{"formula": "ordered Si0.5Ge1.5N2O", "sg": "#1", "xc": "PBE+D3(BJ)", "remark": "doubtful: it includes the strain energy of another functional's geometry", "ΔH_mix relative to Ge2N2O (Cmc21) and Si2N2O (Cmc21) [meV per atom]": 3.020}